Calculated properties

| Compound | Space group | Method | Formation energy [eV/atom] |
|---|---|---|---|
| ScSbO3 | R-3 | HSE | -2.49 |
| GeICl | Pnma | rev-vdW-DF2 | -0.63 |
| Tl2Pb2O3 | C2/c | r²SCAN | -0.97 |
| wolframite indium tantalate | P2/c | HSE | -2.45 |
| Co7Pt6 | R-3m | r²SCAN | -0.10 |
| LiOCN | R3m | r²SCAN | -1.07 |
| Dy2Ni2Sn | P4/mbm | r²SCAN | -0.61 |
| Bi4O4I3Cl | Amm2 | r²SCAN+rVV10 | -1.19 |